Simulation summary

According to r2SCAN, the (211) surface of NbPtAl (Imma) has a WF of 4.56 eV.

At the r2SCAN+rVV10 level, the (101) face of Ag5Bi4Se4S5 (I4/mmm, no. 139) shows a WF of 5.22 eV.

According to r2SCAN, the (31-1) face of Sc2Ir3Al9 (C2/c, no. 15) has a WF of 3.71 eV.

According to r2SCAN, the (010) face of Hf3Ni2Si3 (Cmcm, no. 63) (spin-paired calculation) has a WF of 3.48 eV.

According to r2SCAN+rVV10, the (010) face of CsCuHfTe3 (Cmcm, no. 63) has a WF of 1.31 eV.

According to r2SCAN, the (10-10) face of AlVN2 (P63/mmc, no. 194) has a WF of 3.32 eV.

At the r2SCAN level, the (001) surface of Na14Li (P42/mnm) shows a WF of 2.69 eV.

At the r2SCAN level, the (105) face of Gd4Cu2O (I4/mmm, no. 139) shows a WF of 2.88 eV.

According to r2SCAN, the (10-12) face of TiW4C5 (P63/mmc, no. 194) has a WF of 4.37 eV.

According to r2SCAN, the (11-22) face of Mn5Si3-type Zr5Si3 (P63/mcm, no. 193) has a WF of 3.64 eV.

At the PBEsol level, the (112) face of TiTa3Si2 (Cmmm, no. 65) shows a WF of 4.18 eV.

At the r2SCAN level, the (311) face of tau-boride Ti3Ni20B6 (spin-paired calculation) shows a WF of 4.83 eV.

According to r2SCAN, the (10-10) surface of Ti2CoAl3 (P63/mmc) has a WF of 3.97 eV.

At the r2SCAN level, the (011) face of PtSbAs (Pnma, no. 62) shows a WF of 4.99 eV.

At the r2SCAN level, the (100) face of LaGa6 (P4/nbm, no. 125) shows a WF of 3.87 eV.

At the r2SCAN level, the (103) face of CaRh2Si2 (I4/mmm, no. 139) shows a WF of 3.96 eV.

At the r2SCAN level, the (111) face of ordered MnCoNiSn0.5Ge0.5 (P-4m2, no. 115) shows a WF of 4.23 eV.

At the r2SCAN+rVV10 level, the (11-20) face of AcSi2 (P6/mmm, no. 191) shows a WF of 3.32 eV.

According to r2SCAN, the (101) face of Nb3Co2NiSi3 (Pnma, no. 62) has a WF of 3.97 eV.

At the r2SCAN level, the (110) face of Zr2VAl3 (P4/mmm, no. 123) shows a WF of 3.89 eV.

According to r2SCAN, the (011) face of FeCo2Si3 (P212121, no. 19) has a WF of 5.10 eV.

According to r2SCAN, the (110) face of α-ThSi2-type lanthanum disilicide (I41/amd, no. 141) has a WF of 3.55 eV.

At the r2SCAN level, the (210) surface of WCoP (Pnma) (no spin) shows a WF of 4.62 eV.

According to r2SCAN+rVV10, the (101) face of TiCoGa4Al (P4/mmm, no. 123) (spin-paired calculation) has a WF of 4.15 eV.